Cd2SSe in P3m1 by HSE06@PBE → calculated Eg 1.44 eV
Cs2WF4Cl2 in P4/mmm by PBEsol → calculated Eg 0.00 eV